First-principles data

At the the RPA on formation and cohesion (on r2SCAN's orbitals) level, 24R-silicon carbide shows a cohesive energy by the RPA of 6.13 eV per atom and a formation energy by the RPA of -0.35 eV per atom. Experiment gives SiC (phase not stated) a cohesive energy of 283 kcal/mol (heat of vaporization). Experiment gives SiC (β, F-43m) a formation enthalpy of -66.88 kJ/mol (298 K).